r2SCAN+rVV10 gives the reaction Si-N + HBr → Si-Br + H-N of one molecule with one Si-N bond in Hf2Si2O5N2 (amorphous) (one 1.69 Å bond picked for low TS energy, with 3 O and 1 N on the attacked Si and 1 Si and 3 Hf on the leaving N, whose other bonds make 95°, 97° and 138° with the reacting bond) (remark: this method missed its lab check on reaction energies; a learned potential made the glass; the search is unsure in glasses with a metal; the molecule splits at another bond first; the attacked bond doesn't fully break) a free energy change of the reaction at 25 °C with every gaseous species at 1 bar of 0.63 eV, a free energy change of the reaction at 400 °C with every gaseous species at 1 bar of 1.21 eV and a free energy change of the reaction at 900 °C with every gaseous species at 1 bar of 1.95 eV.